DFT results

Compound & Space group & Case & Method & Seebeck coefficient at room temperature and a hole concentration of 10¹⁸ cm⁻³ in the constant relaxation time approximation [μV/K] & Hole conductivity effective mass at p = 10¹⁸ cm⁻³ and 300 K [m₀] & Hole complexity factor at p = 10¹⁸ cm⁻³ and T = 300 K & p-type PF_max (300 K, τ = 10 fs) [μW/(cm K²)] & (S²σ)_max for hole doping along the highest-PF axis (CRTA, τ = 10 fs, T = 300 K) [μW/(cm K²)] & p-type power factor anisotropy at room temperature (best-axis peak over worst-axis value at the same doping) \\
\hline
Sn$_{3}$Ge & Pmn2$_{1}$, orthorhombic & temperature: 300, bands: hse06, doping: 18 & Boltzmann transport at a constant relaxation time (r2SCAN's bands fitted to HSE06's, with spin-orbit coupling) & -24 & 0.15 & 2.0 & 3.2 & 4.8 & 2.3 \\